DFT results

According to r²SCAN, Sr3Pd2Sn3 in C2/m has a lowest optical phonon at the zone centre (negative if imaginary) of -25.51 cm⁻¹.

At the MACE-MPA-0 (machine-learned potential) level, ordered Sb₂Se₀.₅Te₂.₅ in #44 shows a lowest optical phonon at the zone centre (negative if imaginary) of -44.60 cm⁻¹.

At the MACE-MPA-0 (machine-learned potential) level, CuCaAs in #109 shows a lowest optical phonon at the zone centre (negative if imaginary) of 80.15 cm⁻¹.

At the PBEsol level, Zn₄AgAu₂ in #166 shows a lowest optical phonon at the zone centre (negative if imaginary) of 38.50 cm⁻¹.

According to PBEsol, Zn₄Sc₃Si₂ in #189 has a lowest optical phonon at the zone centre (negative if imaginary) of 133.3 cm⁻¹.

According to PET-OMat-S (machine-learned potential), PdNi3 in C2/m has a lowest optical phonon at the zone centre (negative if imaginary) of 132.1 cm⁻¹.

At the MACE-MPA-0 (machine-learned potential) level, Ga₂Ru₂Sc in #127 shows a lowest optical phonon at the zone centre (negative if imaginary) of 18.59 cm⁻¹.

According to PET-MAD-S 1.6 (machine-learned potential), Mo₄Nb in #69 has a lowest optical phonon at the zone centre (negative if imaginary) of 82.88 cm⁻¹.